Task: estimate the r2SCAN result for zinc at the (001) twist boundary (Σ5) of fcc iridium (substituting for Ir, 2.71 solute atoms per nm²).
Answer: minimum Zn-Ir distance 2.77 angstrom, Bader-analysis charge state of the zinc solute (negative = electrons gained) 0.69 e and expansion normal to the boundary relative to the clean boundary 0.00 angstrom